{"compound": "Ni2Al3", "space_group": "P-3m1", "system": "Ta(Al) center, lowest-energy inequivalent site, rich limits bounded by the elemental phases or spontaneous vacancy formation, competing compounds not considered", "method": "PBEsol on r2SCAN geometries", "remark": "not checked against measurements", "solution energy of Ta under Ni-rich conditions, relative to bulk Ta [eV]": 0.56, "solution energy of Ta under Al-rich conditions, relative to bulk Ta [eV]": 1.59}
{"compound": "Ti substituting for Al at the 180° domain wall on (10-10) in wurtzite AlN", "system": "IDB* zigzag wall, q = +1, 185 Å² of wall per defect", "method": "r2SCAN on r2SCAN+rVV10 geometries", "remark": "not checked against measurements; uncorrected for its images' field, which can attract the wall", "defect–domain-wall binding energy (positive = attractive) [eV]": 0.061, "magnitude of the defect energy difference between the two domains [eV]": 0.000}
{"compound": "α-Ga2O3 (R-3c) doped with Cl on 1.04% of the O sites (6.5×10²⁰ cm⁻³)", "system": "neutral dopants arranged periodically, cell fixed to the undoped r2SCAN cell", "method": "r2SCAN", "remark": "the same calculation in HSE06 missed its lab check", "relative shift in the optical (conductivity) effective mass caused by the spin–orbit interaction (undoped host, rigid-band model, matched electron concentration) [%]": 0.0}
{"compound": "rock-salt ZrN", "space_group": "Fm-3m", "system": "Cu on Zr's site", "method": "RPBE", "remark": "not checked against measurements", "minimum principal component of the elastic dipole tensor (positive = expansive) [eV]": -1.9, "median of the three elastic dipole tensor eigenvalues (positive when the crystal tends to expand) [eV]": -1.9, "largest principal value of the elastic dipole tensor (positive for lattice expansion) [eV]": -0.4}
{"compound": "bare Ta(110)", "system": "ordered monolayer of the phosphonic acid C6H2F5O3P (R-PO(OH)2 → RPO3H* + ½ H2, R = pentafluorophenyl), 3.26 molecules per nm², 2 per cell", "method": "rev-vdW-DF2", "remark": "this kind of calculation missed its lab check; such tilts were far too large", "average tilt of the tails away from the perpendicular to the surface [°]": 34.5}
{"compound": "AuAl", "space_group": "P21/m", "system": "N at a vacancy of Au near Au on Al's site, replacing one 2e Al atom whose nearest neighbor is Au at 2.59 Å, cell with β = 92°", "method": "PBEsol", "remark": "not checked against measurements; may depend on the cell's size; probably only metastable against splitting into two defects", "formation energy relative to that of interstitial N next to a vacancy of Al, vacancy on the 2e Al site whose nearest neighbor is Au at 2.59 Å, in a hole beside the vacant site [eV]": -0.37}
{"compound": "Si at the Σ9 symmetric tilt GB in bcc W with boundary plane (114) and tilt axis [1-10]", "system": "replacing W, 1.17 solute atoms per nm²", "method": "PBEsol+SOC + Landauer transport", "remark": "the same calculation in r2SCAN missed its lab check on pure metals' clean boundaries; may not be converged", "solute-induced increase in specific grain boundary resistance [fΩ m²]": -0.050, "RA product [fΩ m²]": 1.55, "mean probability of electron backscattering at the interface [%]": 55.6, "area-normalised Landauer conductance, G/A [×10¹⁵ S/m²]": 0.3588}
{"compound": "AlN(10-10) (clean surface)", "system": "etch step SOCl2(g) → Cl (on 1 Al) + SOCl (on 1 Al and 1 N), with the surface's Al-N formed, and Al-N parted (SOCl2 breaking its S-Cl bond), cell area 0.93 nm²", "method": "r2SCAN+rVV10", "remark": "crowded by its periodic images", "calculated electronic gap of the starting thin slab model, counting surface states [eV]": 3.12}
{"compound": "heavily doped InAs (F-43m) with 1.56% substitution of In by B ([B] = 2.8×10²⁰ cm⁻³)", "system": "periodically arranged neutral impurities, cell dimensions from r2SCAN+rVV10 for the undoped crystal, no spin-orbit interaction", "method": "r2SCAN", "remark": "not checked against measurements", "VBM shift upon doping, with host-core alignment [eV]": -0.003, "remaining spectral weight at the top of the valence band [%]": 98, "B-projected weight of the valence-band edge [%]": 0.1, "CBM energy of the doped crystal relative to the pristine CBM, after alignment at the host cores [eV]": -0.065, "retained spectral weight at the conduction band minimum (CBM) [%]": 97, "B share of the CB edge [%]": 1.2}
{"compound": "diffusion of argon in bulk rhodium", "method": "r2SCAN", "remark": "this method missed its lab check", "activation energy for migration of the Ar–vacancy pair on Rh sites [eV]": 2.35}
{"compound": "monolayer MoS2 capped with amorphous HfO2", "system": "S atom (bonded to 3 Mo at 2.35 to 2.37 Å; 3.1 Å from the defect's centre; 1.5 Å into the monolayer MoS2 from the other interface) at an S vacancy (charge -2; spin moment 2 μB; 1.5 Å into the monolayer MoS2 from the interface) in a stack", "method": "r2SCAN ΔSCF on HSE06+D3(BJ) geometries", "remark": "atoms' shifts narrowly missed their lab check; one small model of the interface; the mean of any spin-split line", "defect-induced shift in the S 2p binding energy of the same atom [eV]": -0.87}
{"compound": "Y,Gd-codoped polar orthorhombic (Pca2_1) ZrO2 with Y on 3.12% and Gd on 3.12% of the cation sites and compensating vacancies on 1.56% of the O sites", "system": "stress-free, one SQS (Zr30YGdO63), homogeneous switching, polar layers become spacers and spacers become polar", "method": "r2SCAN+rVV10", "mean anion displacement relative to the cations [Å]": 0.523, "path-averaged Z* per anion [e]": -1.97}
{"compound": "SiCl3F* → SiCl2F* + Cl* on Co/Si-terminated CoSi2(110)", "method": "harmonic transition-state theory on optB88-vdW//rev-vdW-DF2", "remark": "the same calculation in rev-vdW-DF2 missed its lab check on barriers", "log10(kf/s⁻¹) at 200 °C": 6.6, "log10(kf/s⁻¹) at 300 °C": 7.6, "log10(kf/s⁻¹) at 400 °C": 8.2, "common logarithm of the rate constant of the back reaction in s⁻¹ per site, at 300 °C and unit coverages": 0.8, "base-10 logarithm of the reactive sticking coefficient at 300 °C": -4.4}
{"compound": "the gas-phase abstraction YCl3 + CH3 → YCl2 + CH3Cl", "method": "ωB97X-D3(BJ)", "entropy of reaction at 298 K and 1 bar [J/(mol K)]": 7.8, "ΔZPE_rxn [kJ mol⁻¹]": 18.8}
{"compound": "tetragonal (P42/nmc) HfO2 with Ca on 3.12% of the cation sites and Mo on 3.12% of the cation sites", "system": "stress-free, one quasi-random Hf30CaMoO64 cell", "method": "LDA", "remark": "not checked against measurements", "calculated band gap Eg (counting any defect levels) [eV]": 2.27}
{"compound": "amorphous multicomponent oxide with In, Ga and Zn cations in a mole ratio of 2:3:1", "system": "O atom (bonded to 3 In and 1 Zn; 3.45 Å from the defect) at an O vacancy (charge +2; the missing O was bonded to 1 In and 2 Ga; nearest metals Ga at 2.2 Å, In at 2.2 Å, Ga at 2.8 Å, Zn at 3.0 Å and In at 3.1 Å)", "method": "HSE06 on r2SCAN geometries", "remark": "such values missed their lab check; a learned potential made the glass", "¹⁷O quadrupolar coupling constant C_Q [MHz]": -2.20}
{"compound": "α-Al2O3", "system": "(Zn(Al) + Ge(Al)) complex, charge -1, spin 1/2, about C3 symmetry, nucleus: Al with 6 O at 1.85 to 2.00 Å, 3.56 Å from the atom with the most spin, mean of 3 alike", "method": "PBEsol on HSE06 geometries", "remark": "this charge is never the stable one; the isotropic part lacks core polarization", "²⁷Al isotropic hyperfine coupling constant [MHz]": 5.98, "b(²⁷Al) = (A∥ − A_iso)/2 [MHz]": 0.71}
{"compound": "amorphous multicomponent oxide with In, Ga and Zn cations in a mole ratio of 5:1:3", "system": "Zn atom (bonded to 4 O; 3.76 Å from the defect) at an O vacancy holding one H (charge -1; as H on metal; the missing O was bonded to 3 In and 1 Zn; nearest metals In at 2.0 Å, In at 2.0 Å, Zn at 2.3 Å, In at 2.5 Å and In at 3.7 Å)", "method": "r2SCAN", "remark": "such values missed their lab check; a learned potential made the glass; it may ionize in a larger cell; metals trap two of the electrons, and in HSE06 such forms are almost never as stable as charge +1", "⁶⁷Zn NMR quadrupolar coupling parameter C_Q [MHz]": 18.8, "ηQ": 0.19}
{"compound": "GaN (space group P6_3mc) doped with 6.1×10²⁰ cm⁻³ of Sb replacing 1.39% of the N atoms", "system": "neutral dopants in a periodic supercell, undoped r2SCAN lattice parameters, without SOC", "method": "TASK on r2SCAN geometries", "remark": "not checked against measurements", "valence band edge shift due to doping (lowest split component) [eV]": -0.087, "SW of the lowest VBM sublevel [%]": 78, "doping-induced shift of the second-lowest sublevel of the split valence band edge [eV]": 0.777, "SW of the 2nd-lowest VBM sublevel [%]": 15}
{"compound": "cubic GaAs", "system": "W(i) center, charge +1, spin 1/2, about C3v symmetry, nucleus: Ga with 4 As at 2.44 to 2.48 Å, 4.68 Å from the atom with the most spin, mean of 6 alike", "method": "PBEsol on HSE06 geometries", "remark": "the isotropic part lacks core polarization", "isotropic hf interaction constant a of ⁶⁹Ga [MHz]": -10.7, "axial hyperfine coupling constant b of ⁶⁹Ga (with A∥ = a + 2b) [MHz]": -0.38}
{"compound": "individual ruthenium atom adsorbed on the (111) surface of nickel under an equibiaxial compressive strain of 1.5%", "method": "r2SCAN+rVV10", "remark": "not checked against measurements", "adatom migration barrier for hopping in the most favorable direction [eV]": 0.066}
{"compound": "amorphous multicomponent oxide with In, Ga and Zn cations in a mole ratio of 1:3:6", "system": "O vacancy holding one H (charge 0; as H on metal; the missing O was bonded to 2 Ga and 2 Zn; nearest metals Zn at 2.0 Å, Zn at 2.1 Å, Ga at 2.1 Å, Ga at 2.3 Å and Zn at 3.1 Å)", "method": "HSE06 on r2SCAN geometries", "remark": "not checked against measurements; a learned potential made the glass; this form is never the stable one in HSE06", "root-mean-square width of the entire electron spin resonance spectrum arising from indium, gallium and hydrogen hyperfine interactions [mT]": 58.5, "standard deviation σ of the entire In, Ga and H hyperfine pattern in ESR after removing the nucleus with the largest contribution [mT]": 10.7, "spin participation ratio (as a fraction of a cell of about 150 atoms)": 0.044}
{"compound": "parallel-stacked bilayer H-WTe2 sliding from AbA BcB to AbA CaC", "system": "stacking listed bottom to top, anions in uppercase", "method": "r2SCAN+rVV10", "remark": "not checked against measurements", "change in the electrostatic potential rise from the vacuum below to the vacuum above [mV]": 100.4, "switchable P_2D (half the absolute change in vertical dipole per area) [pC/m]": 0.445, "Eb [meV Å⁻²]": 21.11, "energy barrier for interlayer sliding [meV per unit cell]": 17.85, "barrier height per unit area along the sliding path [meV Å⁻²]": 1.644, "ideal interlayer shear strength [MPa]": 407}
{"compound": "amorphous Ga-Zn oxide (Ga:Zn = 1:1)", "system": "O vacancy holding one H (charge 0; as H on metal; the missing O was bonded to 2 Ga and 1 Zn; nearest metals Ga at 1.9 Å, Ga at 2.0 Å, Zn at 3.4 Å, Ga at 3.7 Å and Ga at 3.7 Å)", "method": "r2SCAN", "remark": "not checked against measurements; a learned potential made the glass; this form is never the stable one in HSE06", "root-mean-square width of the entire electron spin resonance spectrum arising from indium, gallium and hydrogen hyperfine interactions [mT]": 2.2, "standard deviation σ of the entire In, Ga and H hyperfine pattern in ESR after removing the nucleus with the largest contribution [mT]": 1.7, "spin participation ratio (as a fraction of a cell of about 160 atoms)": 0.036}
{"compound": "Nb2N", "space_group": "P-31m", "system": "Cl(i) center, another low-energy site, Cl takes the site of one N and kicks it out, Cl with 6 Nb neighbors and 0.04 Å from the nearest ideal N site, host N off-lattice", "method": "r2SCAN", "nearest Cl–Nb separation [Å]": 2.34}
{"compound": "a single Al adatom on Al(111) with Pb in a quarter of its top layer", "method": "r2SCAN+rVV10", "remark": "this method missed its lab check on metal adatoms; the added element's arrangement is assumed; one such structure, met by chance", "atomic adsorption energy with respect to the isolated atom, once incorporated into or reconstructing the surface [eV]": -3.520}
{"compound": "Ru(0001) (clean surface)", "system": "surface Ru atom (bonded to 9 Ru, and to 2 C of the adsorbate; 0.1 Å above the adsorbate-free surface's top heavy atom) beside intact adsorbed CoCp2, θ = 0.99 nm⁻²", "method": "r2SCAN+rVV10", "remark": "may be in another magnetic state", "smallest bond length d(Ru–Ru) [Å]": 2.62, "longest Ru–Ru bond length [Å]": 2.73, "minimum Ru–C bond distance to the adsorbed species [Å]": 2.43, "length of the longest ruthenium–carbon bond to the adsorbed species [Å]": 2.45}
{"compound": "unpassivated MgO(100) surface", "system": "ligand transfer O* + PF5 → O-PF4* + F*, which hands F to a top Mg atom (originally bonded to 5 O), 1.41 nm² supercell", "method": "r2SCAN+rVV10", "remark": "not checked against measurements; includes a rearrangement of the surface", "reaction energy ΔEr from the isolated reactants to the product [eV]": -0.60}
{"compound": "the second transition state in the aqueous cleavage of the Ge-N bond of GeF3-NH2 (a cluster model of the oxidised surface of a nitride of Ge) by F⁻", "system": "3 further explicit waters, etchant at 1 mol/L, associative path; at this point: 2 H transfers", "method": "B3LYP-D4/C-PCM", "r(Ge–N_leaving) [Å]": 1.813, "imaginary frequency (absolute value) [cm^-1]": 725}
{"compound": "ZnInGaO4", "space_group": "R3m", "system": "Y(Ga) center, modeled as ordered, uncharged defect", "method": "HSE06 (partly with r2SCAN force constants) + T-matrix", "remark": "not checked against measurements; the real, disordered material conducts heat much less well", "first (lowest) phonon-scattering resonance frequency, from phase shifts, whether sharp or broad [THz]": 3.9}
{"compound": "amorphous SiO2 with 4.1 OH per nm²", "system": "band of the O-H stretch of hydrogen-bonded OH bonded to Si (one mode per cell) at the reacting site before the step O-H* + O-Hf(OMe)3* → (O)2Hf(OMe)2* + MeOH (earlier: Hf(OMe)4 monomer binds at O-H and loses OMe as MeOH), 1.5 nm² cell", "method": "r2SCAN+rVV10", "remark": "one small patch, and a learned potential made the glass", "mean bond length ⟨r⟩ of the stretching bonds [Å]": 0.987, "axial component of the bond's Cartesian interatomic force constant [eV/Å²]": 37.5, "H-bond length d(H···O) [Å]": 1.67}
{"compound": "the gas-phase ion-pair formation e⁻ + SiF(NMe2)3 → SiF(NMe2)2⁻ + NMe2⁺ (rearranged) + e⁻", "method": "PBE0-D3(BJ)//ωB97X-D3(BJ)", "remark": "not checked against measurements", "thermochemical threshold at 0 K [eV]": 8.81}